Computed values

Q: What does r²SCAN give for Hg3 S2 Se4 Zn3 (#156)?
A: The elastic constant C33 is 113.8 GPa, the elastic constant C44 is 15.40 GPa, the ν_VRH is 0.352, the longitudinal sound speed in the polycrystalline material is 3.594 km s⁻¹, the polycrystalline transverse sound velocity is 1.719 km s⁻¹ and the elastic Debye temperature θ_D is 196.9 K.

Task: estimate the SevenNet-0 (machine-learned potential) result for Co2 Fe2 Mn3 (#160).
Answer: mean atomic volume 11 Å^3/atom

Task: estimate the MACE-MPA-0 (machine-learned potential) result for Fe1 Ge1 Y1 (#129) (remark: doubtful: it relaxed to a cell whose proportions differ from the given one's by over 8%).
Answer: mean atomic volume 18 Å^3/atom

Task: estimate the HSE result for Al1 Cu3 Pt1 (#44).
Answer: mean atomic volume 13 Å^3/atom

Q: What does optB88-vdW give for Au2AgSb (P4/mmm)?
A: The mean atomic volume is 23 Å^3/atom.

Task: estimate the HSE result for As6 Bi2 Sn3 (#160).
Answer: calculated electronic band gap 0.0 eV

Task: estimate the HSE06@PBE result for a sheet of InTe.
Answer: IP 5.8 eV

Task: estimate the GW (G₀W₀@r²SCAN) result for Ag3SO3F3 (R3).
Answer: calculated electronic band gap 2.2 eV

Task: estimate the RPA@r²SCAN result for Ni2RhAl4 (R-3m).
Answer: formation energy from the elements -0.7 eV per atom

Q: What does PBEsol+DMFT give for Co8 Ni1 Rh2 (#12)?
A: The largest long-lived d-shell local moment in the paramagnetic state is 0.965 μB, the maximum short-time (τ = 0) d-shell moment is 1.684 μB and the quasiparticle mass renormalization is 2.453.

Task: estimate the DFT-LDA result for Al1 Co5 (#189) (pressure: 4 GPa).
Answer: net magnetization 1.0 Bohr magnetons per atom

Q: What does GGA-PBEsol give for MnCo2Pd (P3m1)?
A: The lowest optical phonon frequency at Γ (imaginary shown as negative) is 73.84 cm⁻¹.

Task: estimate the DFT-LDA result for Mg1 Na4 Se6 Si2 (#5) (uniaxial strain ε = -3% along [100]).
Answer: calculated minimum vertical band gap 2.600 eV
Measurements on unstrained Mg1 Na4 Se6 Si2 (monoclinic, C2) find a band gap of 2.85 eV.

Q: What does GGA-PBEsol give for BaAl2TiO6 (R3) (R3 order with 67% unlike pairs)?
A: The electron effective mass is 2.89 m_0.

Q: What does rev-vdW-DF2 give for zinc thiogallate (#164) (pressure: 8 GPa)?
A: The mean atomic volume is 18 Å^3/atom.

Q: What does HISS give for C10H4Br2N4S4 (#14)?
A: The calculated minimum vertical band gap is 1.907 eV and the orientationally averaged effective hole mass (harmonic average) is 1.105 m_0.